Computed values

BrCl (Cmcm) by r²SCAN, of the electrons alone, at long wavelengths => birefringence 1.412, refractive index 2.274
GeHf₂O₈Zr (I4̄2m) by r2SCAN => bulk modulus 224 GPa